1. 3C-GaP, defect pair of Ga-site Cd and a Ga vacancy defect, charge -2, atom: Cd with 4 P at 2.50 to 2.76 Å, part of the defect: r2SCAN ΔSCF (remark: such values missed their lab check, which had only other elements; one k-point can split like atoms by about 0.3 eV) Cd 3d core-level shift with respect to Cd_Ga in the -1 charge state 0.12 eV, Cd 3d initial-state CLS vs. Cd_Ga (q = -1) 0.04 eV, final-state component of the Cd 3d CLS (vs. Cd_Ga with q = -1) 0.08 eV
2. zinc-blende CdTe in F-43m, interstitial H, charge +1, atom: Cd with 3 Te at 2.77 Å, 2.4 Å from the defect: r2SCAN ΔSCF (remark: such values missed their lab check, which had only other elements) Cd 3d binding energy shift with respect to the pristine bulk 0.72 eV, initial-state term of ΔE<sub>B</sub>(Cd 3d) (defective minus perfect crystal) 0.70 eV, final-state term of the Cd 3d CLS (referenced to the defect-free bulk) 0.02 eV